Calculated properties

Compound, Space group, Method, Result
rhombohedral ordered K0.8Na0.2H, No. 166, r²SCAN+SOC, spin-orbit-induced spin splitting in the valence band 0.00 meV; k-linear spin-splitting coefficient of the valence band 0.00 eV Å; conduction-electron spin splitting 0.00 meV; conduction-band spin-splitting constant α 0.00 eV Å
monoclinic C19H12O2S2, No. 15, r²SCAN+rVV10, conduction-band density-of-states effective mass 4.4 mₑ; effective density of states at the conduction band edge at 300 K 2.3e+20 per cm³; ΔE to next CB 0.00 eV; effective hole mass 6.7 mₑ; density of states effective mass of holes 6.7 mₑ; N_V (300 K) 4.4e+20 per cm³
orthorhombic BaAg3Ga2, No. 63, r²SCAN, absorption cross section per unit volume of a small sphere in water from 400 to 700 nm 19 μm²/μm³; absorption cross section per unit volume of a small sphere in water from 700 to 1350 nm 4.6 μm²/μm³
tetragonal La5Au4Zn, No. 123, r²SCAN, average volume per atom 26.8 Å³/atom